First-principles data

With DFT (r2SCAN), we obtain for Sc<sub>9</sub>GaAl<sub>2</sub> [P4/mmm, no. 123] a Fermi-level DOS projected onto Sc 3d orbitals (per eV per Sc atom) of 0.78, a Fermi-level DOS projected onto Ga 4s orbitals (per eV per Ga atom) of 0.003, a Fermi-level DOS projected onto Ga 4p orbitals (per eV per Ga atom) of 0.15 and a Fermi-level DOS projected onto Al 3p orbitals (per eV per Al atom) of 0.16.